DFT results

At the r2SCAN level, orthorhombic La2Rh4Sn3 (space group No. 64) shows a mean Bader basin volume (La) of 21.3 Å³, a mean Bader basin volume (Rh) of 20.7 Å³ and a mean Bader basin volume (Sn) of 20.1 Å³. According to r2SCAN, monoclinic ScZr2Au6 (space group No. 12) has an electrons per atom (filled shells, Sc 3d) of 1.8, a band centre from the Fermi level (filled shells, Sc 3d) of -2.96 eV, an electrons per atom (filled shells, Zr 4d) of 3.1, a band centre from the Fermi level (filled shells, Zr 4d) of -2.79 eV, an electrons per atom (filled shells, Au 5d) of 9.6 and a band centre from the Fermi level (filled shells, Au 5d) of -5.17 eV. According to r2SCAN, rhombohedral Ca5Rh12Ga7 (space group No. 166) has an absorption of a small sphere in water (400 to 700 nm) of 23 μm²/μm³ and an absorption of a small sphere in water (700 to 1350 nm) of 4.6 μm²/μm³. According to r2SCAN+rVV10, orthorhombic Rb3ScSb2 (space group No. 72) has an electron effective mass of 0.84 electron masses. At the r2SCAN level, monoclinic LaNiAu (space group No. 14) shows a colour CIELAB (L*) of 79, a colour CIELAB (a*) of 0.00, a colour CIELAB (b*) of 2 and a colour CIELAB (C*) of 2. At the r2SCAN+U level, trigonal FeGeIrO6 (space group No. 163) shows a states at the Fermi level per eV per atom of its element (Fe 3d) of 0.014, a states at the Fermi level per eV per atom of its element (Ge 4s) of 0.021, a states at the Fermi level per eV per atom of its element (Ge 4p) of 0.012, a states at the Fermi level per eV per atom of its element (Ir 5d) of 0.78 and a states at the Fermi level per eV per atom of its element (O 2p) of 0.11. According to HSE06, RhIrCl6 (space group C2) has a calculated least direct gap of 2.86 eV, a calculated band gap with spin-orbit coupling of 2.62 eV and a calculated least direct gap with spin-orbit coupling of 2.68 eV. At the r2SCAN+rVV10 level, monoclinic C7H5AgN2 (space group No. 14) shows an electron density of states mass of 5.6 m_e, an effective density of conduction states at 300 K of 3.3e+20 per cm³, a distance to the next conduction band of 0.00 eV, a hole mass of 1.9 m_e, a hole density of states mass of 2.6 m_e and an effective density of valence states at 300 K of 1e+20 per cm³. At the r2SCAN shifted to the HSE06 gap + SOC level, monoclinic Rb2KPb2F7 (space group No. 12) shows an onset of direct absorption at 1 per μm of 4.79 eV, a calculated onset above band gap of 0.17 eV, an onset of direct absorption at 10 per μm of 4.87 eV, a direct absorption at 589 nm of 0.00 per μm and an efficiency of an ideal solar cell 0.5 μm thick by direct absorption of 0.0 %. At the r2SCAN level, tetragonal La5Co2Ag (space group No. 140) shows a mean Bader charge (La) of 0.90 e, a mean Bader charge (Co) of -1.51 e and a mean Bader charge (Ag) of -1.48 e. At the r2SCAN level, tetragonal TaMnNi2 (space group No. 123) shows an absorption of a small sphere in water (400 to 700 nm) of 9.0 μm²/μm³ and an absorption of a small sphere in water (700 to 1350 nm) of 3.4 μm²/μm³. According to r2SCAN+U, rhombohedral NiMn2Ti3(PO4)6 (space group No. 146) has a bulk over shear modulus of 2.19, a longitudinal sound speed of 8.01 km/s, a transverse sound speed of 4.26 km/s, a mean sound speed of 4.76 km/s, a Debye temperature of 614 K and a minimum lattice thermal conductivity of 1.7 W/(m K).